First-principles data

AM05 run on hexagonal SrPtZn (112̄0) surface [P6₃/mmc, No. 194], 4.3-Å-thick slab finished: work function = 1.85 eV
DFT (LDA) run on ReTe2 [P-1] finished: computed smallest direct gap = 0.785 eV
mBEEF run on α-UCdO₄, Ga_Cd defect, substituted fraction x = 1/4 (remark: doubtful: it includes the strain energy of another functional's geometry) finished: substitution energy = -0.41 eV
HISS run on W5As4 [I4/m], (110) surface, 20.3 Å film finished: density of states within about 0.2 eV of the Fermi level = 0.303 states/eV per atom
r2SCAN+SOC run on tetragonal CdHgSe₂ [I4̄2d, No. 122], Bi_Se defect, substituted fraction x = 1/16 (remark: doubtful: it includes the strain energy of another functional's geometry) finished: substitution energy = 1.93 eV
DFT (r2SCAN) run on cubic Pd₂AuBi (110) surface [Fm3̄m, No. 225], 9.3-Å-thick slab finished: work function = 4.62 eV
SOGGA run on Mg3Sc2Ru [P4/mmm], Ca substituting for Mg (next to 12 Mg), 1 in 27 (remark: doubtful: it includes the strain energy of another functional's geometry) finished: substitution energy = 0.09 eV
hybrid DFT (HSE06) run on tetragonal TaNbO₅ [P4/nmm, No. 129] finished: energy of formation = -2.86 eV/atom
DFT (PBEsol) run on La2CuO4 [Cmce], Ga substituting for Cu, 1 in 4 finished: density of states within about 0.4 eV of the Fermi level = 0.080 states/eV per atom
DFT (r2SCAN) run on rhombohedral Na₂AgSbCl₆ [R3, No. 146], Mn_Ag defect, substituted fraction x = 1/4 finished: net spin moment of the cell = 4 μB, largest spin moment on one atom = 4.421 μB
DFT (r2SCAN) run on monoclinic Mg₂Zr₆Co₃Ru₅ [Pm, No. 6] finished: density = 8.196 g/cm³, mean distance to the nearest neighbour = 2.716 Å, lattice constant a = 7.805 Å, lattice constant b = 4.508 Å, lattice constant c = 7.805 Å, β of the conventional cell = 109.4 °
hybrid DFT (HSE06) run on trigonal RhSn [P3̄m1, No. 164], Co_Rh defect, substituted fraction x = 1/18 finished: density of states within about 0.4 eV of the Fermi level = 0.315 states/eV per atom